Computed values

Q: What does PBEsol give for tetragonal Pt2SrSb2 [P4/nmm, No. 129]?
A: The computed band gap is 0.00 eV.
Experiment gives Pt2SrSb2 (phase not stated) a band gap of 0 eV (a metal, no gap).

Q: What does PBEsol+DMFT give for TaTiW2 [P4/mmm] (1 + 1 superlattice)?
A: The computed band gap is 0.00 eV.

Task: estimate the MS2 result for V2Ru4ZnSi [P4/nmm] (2 + 2 superlattice).
Answer: computed band gap 0.00 eV

Q: What does HSE06 give for tetragonal CuDyOTe [P4/nmm, No. 129] (remark: doubtful)?
A: The computed band gap is 1.96 eV.

Task: estimate the PBEsol result for orthorhombic Sc2AgCuS4 [P2221, No. 17] (2 + 2 superlattice).
Answer: computed band gap 1.25 eV

Q: What does PBEsol give for rhombohedral Ga2CdZnO5 [R3m, No. 160] (2 + 2 superlattice)?
A: The computed band gap is 0.00 eV.

Q: What does r2SCAN give for tetragonal Zn2SeS [P4/mmm, No. 123] (3 + 3 superlattice)?
A: The computed band gap is 0.00 eV.

Task: estimate the PBEsol result for orthorhombic CaLi2PH [Cmcm, No. 63].
Answer: computed band gap 1.08 eV

Task: estimate the HSE06 result for tetragonal AgRhW2 [P4/mmm, No. 123].
Answer: computed band gap 0.00 eV

Q: What does HSE06 give for Ca2AuN [Cmcm]?
A: The computed band gap is 0.00 eV.

Q: What does HSE06 give for trigonal Zn2CdSb2 [P-3m1, No. 164]?
A: The computed band gap is 0.00 eV.

Q: What does r2SCAN give for tetragonal AlFe2Ti [P4/mmm, No. 123]?
A: The computed band gap is 0.00 eV.

Q: What does SCAN+rVV10 give for Hf3N [R-3c]?
A: The computed band gap is 0.00 eV.

Q: What does GW (G0W0@PBEsol) give for hcp Sn [P63/mmc]?
A: The computed band gap is 0.00 eV.
As measured, Sn (α) has a band gap of 0.0 eV (0 K, direct).

Q: What does PBEsol give for alpha-MoB2?
A: The computed band gap is 0.00 eV.
Experiment gives MoB2 (P6/mmm) a band gap of 0 eV (hexagonal, metallic, no gap).

Q: What does r2SCAN+D3(BJ) give for a sheet of SnAsSe3 (two layers, parallel, Se over a deeper Se)?
A: The computed band gap is 0.00 eV.